Relaxed structures from a DFT study of P on Si's site next to a vacancy of Zr in ZrSiO4 (I41/amd)

They can include metastable forms, forms that only their symmetry keeps from distorting, and reference structures, such as a clean host or a free molecule. Many lattices were held, and may come from another functional. Learned potentials proposed many of the starting structures, and made any amorphous part.

A supercell with the defect (64 O, 1 P, 15 Si and 15 Zr atoms, charge -1), relaxed in HSE06:
95
Lattice="6.6228 6.6228 5.988 -6.6228 -6.6228 5.988 6.6228 -6.6228 -5.988" pbc="T T T"
O 6.702 -6.2 -4.764
Si 6.657 -4.951 -3.741
O 5.42 -4.938 -2.664
O 7.858 -4.953 -2.632
Zr 3.315 -4.998 -2.259
O 9.927 -2.407 -1.888
O 3.312 -9.524 -1.836
O 3.316 -7.081 -1.793
O 3.305 -2.917 -1.843
O 6.647 -2.882 -1.191
Si 3.311 -8.322 -0.764
Si 3.297 -1.693 -0.76
Zr 6.659 -4.956 -0.737
Si 9.838 -1.44 -0.612
O 2.14 -5.017 -0.281
O 4.491 -5.013 -0.295
O 4.537 -8.366 0.294
O 2.088 -8.333 0.296
O 2.071 -1.672 0.296
O 4.523 -1.667 0.298
O 8.672 -1.726 0.45
O 11.12 -1.553 0.364
Zr -0.025 -8.288 0.751
P 3.32 -5.004 0.754
Zr 6.575 -1.66 0.773
Zr 0.006 -1.619 0.752
O 6.667 -6.178 1.132
O 0.114 -10.32 1.237
O -0.034 -6.162 1.157
O 6.611 -3.762 1.15
O -0.013 -3.745 1.161
O 6.643 0.42 1.185
O 3.327 -6.255 1.608
O 3.317 -3.75 1.571
O 3.314 0.419 1.852
O 10.015 0.405 1.921
Zr 3.297 -8.285 2.113
Si 6.647 -4.977 2.25
Si 6.659 1.65 2.235
Si -0.022 -4.956 2.262
Zr 3.296 -1.767 2.29
Zr 9.929 -1.699 2.297
O 1.22 -8.188 2.648
O -1.224 -8.305 2.662
O -1.219 -1.678 2.683
O 7.834 -1.651 2.72
O 1.208 -1.646 2.655
O 5.405 -1.639 2.659
O 7.948 -4.961 3.231
O -1.294 -4.984 3.294
O 5.416 1.714 3.287
O 1.086 -4.954 3.406
O 5.533 -5 3.374
O 7.841 1.623 3.364
Si 0.005 -8.281 3.73
Zr -3.322 -5.011 3.75
Si 0.006 -1.659 3.741
Zr 3.325 1.641 3.731
Si 6.6 -1.641 3.759
O -3.319 -7.112 4.13
O 3.287 -2.755 4.09
O 3.333 -0.327 4.225
O -0.039 -7.094 4.834
O 2.923 -6.515 4.761
O 0 -2.86 4.832
O 6.626 -2.839 4.844
O 0.004 -0.431 4.808
O 6.572 -0.413 4.824
O 6.592 3.743 4.798
Zr -0.002 -4.995 5.142
Zr 6.585 -4.958 5.157
Si 3.313 -1.632 5.21
Zr 6.603 1.673 5.26
O -4.511 -4.995 5.648
O 2.12 1.745 5.644
O 4.522 1.74 5.62
O 2.276 -5.582 5.657
O -2.078 -4.99 5.675
O 4.767 -4.916 5.931
O 4.511 -1.675 6.324
O 2.097 -1.632 6.304
Si -3.311 -5.009 6.739
Zr 0.024 -1.659 6.719
Si 3.328 1.676 6.73
Si 3.468 -5.064 6.765
O 0.135 -3.782 7.117
O 3.158 -3.806 7.743
O -3.317 -3.767 7.822
O 3.329 0.418 7.752
O 3.363 2.87 7.812
Zr 3.297 -1.674 8.199
O 1.203 -1.666 8.646
O -1.226 -1.618 8.614
Si -0.025 -1.654 9.717
O 0.006 -0.463 10.813

A supercell with the defect (64 O, 1 P, 15 Si and 15 Zr atoms, charge -1), relaxed in PBEsol:
95
Lattice="6.6228 6.6228 5.988 -6.6228 -6.6228 5.988 6.6228 -6.6228 -5.988" pbc="T T T"
O 6.7 -6.202 -4.777
Si 6.655 -4.949 -3.743
O 5.41 -4.935 -2.66
O 7.859 -4.949 -2.624
Zr 3.313 -4.996 -2.258
O 9.929 -2.458 -1.892
O 3.31 -9.529 -1.842
O 3.317 -7.073 -1.799
O 3.304 -2.92 -1.85
O 6.644 -2.887 -1.18
Si 3.312 -8.32 -0.763
Si 3.297 -1.689 -0.76
Zr 6.651 -4.956 -0.733
Si 9.839 -1.46 -0.622
O 2.134 -5.019 -0.285
O 4.497 -5.013 -0.301
O 4.545 -8.368 0.301
O 2.082 -8.327 0.303
O 2.067 -1.665 0.306
O 4.527 -1.659 0.307
O 11.127 -1.564 0.363
O 8.669 -1.742 0.451
Zr -0.023 -8.283 0.749
P 3.321 -4.999 0.76
Zr 6.576 -1.661 0.772
Zr 0.002 -1.625 0.751
O 6.658 -6.182 1.131
O 0.124 -10.314 1.225
O -0.025 -6.168 1.156
O 6.599 -3.757 1.15
O -0.003 -3.741 1.158
O 6.644 0.419 1.178
O 3.332 -6.256 1.627
O 3.318 -3.736 1.581
O 3.315 0.421 1.862
O 10.012 0.398 1.922
Zr 3.299 -8.282 2.117
Si 6.658 1.654 2.238
Si -0.003 -4.956 2.271
Si 6.632 -4.977 2.26
Zr 3.296 -1.746 2.286
Zr 9.926 -1.698 2.294
O 1.231 -8.184 2.648
O 1.211 -1.638 2.647
O -1.227 -8.31 2.655
O -1.227 -1.68 2.674
O 5.399 -1.633 2.651
O 7.839 -1.648 2.71
O 7.944 -4.959 3.242
O -1.285 -4.984 3.306
O 5.409 1.724 3.296
O 1.118 -4.952 3.417
O 5.506 -5.004 3.39
O 7.844 1.62 3.376
Si 0.006 -8.281 3.732
Zr -3.316 -5.007 3.749
Si 0.005 -1.658 3.741
Zr 3.321 1.667 3.739
Si 6.599 -1.64 3.759
O -3.317 -7.105 4.122
O 3.284 -2.771 4.077
O 3.334 -0.321 4.21
O 2.925 -6.531 4.723
O -0.04 -7.089 4.844
O 0.002 -2.863 4.84
O 6.632 -2.844 4.85
O -0.001 -0.423 4.815
O 6.569 -0.406 4.832
O 6.596 3.739 4.808
Zr 0.009 -4.991 5.153
Zr 6.597 -4.959 5.165
Si 3.313 -1.635 5.202
Zr 6.608 1.672 5.263
O 2.255 -5.602 5.648
O -4.513 -4.994 5.64
O 2.111 1.747 5.644
O 4.528 1.741 5.618
O -2.068 -4.985 5.667
O 4.765 -4.903 5.919
O 4.517 -1.679 6.327
O 2.092 -1.625 6.308
Si -3.307 -5.005 6.739
Zr 0.023 -1.653 6.721
Si 3.328 1.672 6.734
Si 3.458 -5.065 6.756
O 0.142 -3.773 7.111
O 3.138 -3.802 7.746
O -3.319 -3.755 7.825
O 3.331 0.409 7.765
O 3.367 2.871 7.825
Zr 3.298 -1.677 8.199
O 1.208 -1.665 8.639
O -1.236 -1.613 8.614
Si -0.024 -1.652 9.72
O 0.01 -0.456 10.823

A supercell with the defect (64 O, 1 P, 15 Si and 15 Zr atoms, charge -1), relaxed in RPBE:
95
Lattice="6.6228 6.6228 5.988 -6.6228 -6.6228 5.988 6.6228 -6.6228 -5.988" pbc="T T T"
O 6.686 -6.199 -4.77
Si 6.654 -4.943 -3.742
O 5.403 -4.919 -2.67
O 7.862 -4.956 -2.63
Zr 3.314 -5.001 -2.257
O 9.927 -2.496 -1.885
O 3.305 -9.533 -1.832
O 3.322 -7.071 -1.793
O 3.3 -2.928 -1.84
O 6.646 -2.889 -1.188
Si 3.311 -8.32 -0.762
Si 3.296 -1.694 -0.757
Zr 6.651 -4.953 -0.727
Si 9.845 -1.471 -0.636
O 2.13 -5.03 -0.261
O 4.499 -5.02 -0.281
O 4.545 -8.368 0.297
O 2.077 -8.313 0.297
O 2.063 -1.669 0.3
O 4.53 -1.667 0.301
O 11.135 -1.569 0.344
O 8.667 -1.742 0.431
Zr -0.027 -8.28 0.75
P 3.322 -5.006 0.782
Zr 6.574 -1.656 0.771
Zr 0.004 -1.619 0.751
O 6.653 -6.183 1.145
O 0.139 -10.305 1.236
O -0.029 -6.169 1.169
O 0.002 -3.732 1.168
O 6.593 -3.749 1.164
O 6.658 0.42 1.185
O 3.317 -3.742 1.603
O 3.336 -6.253 1.667
O 3.318 0.412 1.854
O 10.021 0.398 1.905
Zr 3.294 -8.284 2.124
Si 6.663 1.658 2.237
Si 0.007 -4.95 2.273
Si 6.615 -4.974 2.266
Zr 3.296 -1.758 2.3
Zr 9.927 -1.699 2.289
O -1.235 -8.317 2.663
O 1.233 -8.172 2.664
O -1.232 -1.679 2.682
O 1.213 -1.627 2.66
O 5.397 -1.631 2.663
O 7.846 -1.638 2.716
O 7.934 -4.957 3.238
O -1.276 -4.977 3.303
O 5.406 1.732 3.281
O 5.474 -5.001 3.38
O 1.146 -4.941 3.402
O 7.848 1.617 3.374
Si 0 -8.279 3.733
Si 0.001 -1.652 3.742
Zr 3.323 1.667 3.735
Zr -3.317 -5.012 3.751
Si 6.603 -1.634 3.759
O -3.315 -7.105 4.131
O 3.275 -2.807 4.095
O 3.34 -0.333 4.218
O 2.965 -6.536 4.688
O -0.052 -7.081 4.834
O 0.004 -2.862 4.831
O 6.64 -2.843 4.839
O -0.014 -0.414 4.808
O 6.564 -0.399 4.825
O 6.598 3.738 4.799
Zr 0.025 -4.984 5.145
Zr 6.586 -4.954 5.158
Si 3.31 -1.651 5.2
Zr 6.609 1.675 5.267
O 2.266 -5.604 5.629
O -4.515 -5.005 5.645
O 4.532 1.744 5.625
O -2.058 -4.986 5.676
O 2.107 1.745 5.655
O 4.758 -4.861 5.914
O 4.517 -1.693 6.318
O 2.085 -1.62 6.297
Si 3.454 -5.059 6.746
Si -3.304 -5.012 6.736
Zr 0.02 -1.65 6.723
Si 3.329 1.67 6.734
O 0.153 -3.766 7.118
O 3.111 -3.799 7.728
O -3.324 -3.756 7.813
O 3.336 0.404 7.757
O 3.369 2.873 7.817
Zr 3.294 -1.683 8.196
O 1.208 -1.658 8.649
O -1.246 -1.608 8.63
Si -0.026 -1.649 9.722
O 0.006 -0.449 10.816

A supercell with the defect (64 O, 1 P, 15 Si and 15 Zr atoms, charge -1), relaxed in r2SCAN:
95
Lattice="6.6228 6.6228 5.988 -6.6228 -6.6228 5.988 6.6228 -6.6228 -5.988" pbc="T T T"
O 6.696 -6.2 -4.766
Si 6.655 -4.95 -3.742
O 5.411 -4.933 -2.668
O 7.858 -4.95 -2.633
Zr 3.313 -4.996 -2.258
O 9.924 -2.462 -1.882
O 3.312 -9.525 -1.83
O 3.317 -7.073 -1.789
O 3.303 -2.919 -1.84
O 6.644 -2.885 -1.191
Si 3.312 -8.317 -0.762
Si 3.297 -1.69 -0.758
Zr 6.652 -4.955 -0.732
Si 9.839 -1.464 -0.623
O 2.14 -5.017 -0.267
O 4.492 -5.012 -0.282
O 4.54 -8.36 0.295
O 2.084 -8.324 0.296
O 2.069 -1.67 0.297
O 4.526 -1.664 0.298
O 8.669 -1.735 0.44
O 11.124 -1.561 0.351
Zr -0.024 -8.284 0.75
P 3.321 -5 0.764
Zr 6.574 -1.66 0.772
Zr 0.004 -1.623 0.751
O 6.661 -6.181 1.14
O 0.119 -10.317 1.236
O -0.027 -6.166 1.165
O 6.603 -3.757 1.159
O -0.004 -3.741 1.167
O 6.651 0.42 1.189
O 3.329 -6.248 1.622
O 3.318 -3.747 1.578
O 3.315 0.422 1.851
O 10.012 0.402 1.91
Zr 3.296 -8.277 2.122
Si 6.659 1.653 2.237
Si -0.004 -4.954 2.268
Si 6.636 -4.976 2.257
Zr 3.296 -1.759 2.293
Zr 9.927 -1.698 2.295
O -1.229 -8.309 2.665
O 1.225 -8.184 2.659
O -1.225 -1.678 2.684
O 1.209 -1.638 2.658
O 5.402 -1.636 2.663
O 7.839 -1.65 2.721
O 7.943 -4.959 3.233
O -1.282 -4.981 3.296
O 5.411 1.721 3.284
O 1.116 -4.95 3.403
O 5.512 -5.003 3.376
O 7.843 1.622 3.366
Si 0.002 -8.28 3.732
Si 0.004 -1.656 3.741
Zr 3.322 1.663 3.735
Zr -3.315 -5.008 3.751
Si 6.601 -1.641 3.759
O -3.317 -7.107 4.134
O 3.28 -2.77 4.094
O 3.334 -0.325 4.222
O 2.933 -6.541 4.72
O -0.043 -7.089 4.832
O 0.001 -2.86 4.829
O 6.631 -2.842 4.841
O -0.004 -0.424 4.804
O 6.572 -0.409 4.822
O 6.594 3.74 4.798
Zr 0.015 -4.99 5.147
Zr 6.59 -4.958 5.161
Si 3.311 -1.634 5.206
Zr 6.608 1.671 5.263
O 2.264 -5.597 5.644
O 4.528 1.742 5.627
O -4.51 -4.993 5.65
O -2.067 -4.986 5.678
O 2.113 1.747 5.655
O 4.76 -4.906 5.921
O 4.514 -1.678 6.318
O 2.091 -1.621 6.3
Si -3.305 -5.004 6.739
Zr 0.021 -1.654 6.722
Si 3.33 1.674 6.734
Si 3.458 -5.065 6.752
O 0.141 -3.775 7.121
O 3.14 -3.803 7.729
O -3.318 -3.755 7.816
O 3.333 0.414 7.755
O 3.367 2.872 7.814
Zr 3.296 -1.676 8.198
O -1.236 -1.613 8.628
O 1.204 -1.666 8.65
Si -0.025 -1.654 9.721
O 0.011 -0.459 10.814
